DFT results

Task: estimate the transition-state theory on optB88-vdW//r²SCAN+rVV10 result for chlorotrimethylsilane adsorbed on bare W(110) surface (1.13 nm² cell, gas at 10 Pa) (remark: not checked against measurements).
Answer: log₁₀ of the equilibrium fractional surface coverage of the undissociated molecule at 250 °C, reactions excluded -5.4